Computed values

crystal, symmetry, system, theory, remark, result
SnS2, -, 2D sheet, r²SCAN, -, electron affinity 5.15 eV
GeGaBiSe, No. 156, -, rev-vdW-DF2, doubtful: the gap is so narrow that the bands may be crossed or inverted, theoretical smallest direct gap 0.442 eV
UBi2O6, No. 164, "+1.5% (0001) biaxial strain, out-of-plane dimension fixed", r²SCAN, -, static dielectric constant 58.9
K2TiN2, No. 164, +2.4% (0001) biaxial strain, r²SCAN, -, strain normal to the (0001) plane -0.413 %